When a (110)-oriented surface of Th₃B₂C₃ [#10] (5.2 Å film) is calculated with SevenNet-l3i5 (machine-learned potential), the surface energy is 0.7 J/m². When a (100)-oriented surface of calcium palladium arsenide CaPd₂As₂ [#139] (4.4 Å film) is calculated with PBE, the surface energy is 0.7 J/m². We ran AM05 on a (100)-oriented surface of barium platinum silicide BaPtSi₃ [#107] (8.8 Å film) (remark: doubtful: it includes the strain energy of another functional's geometry) and found that its surface energy is 1.0 J/m². When a (112̄0)-oriented surface of Pb₂SSe [#166] (8.5 Å film) is calculated with SevenNet-0 (machine-learned potential), the surface energy is 0.2 J/m².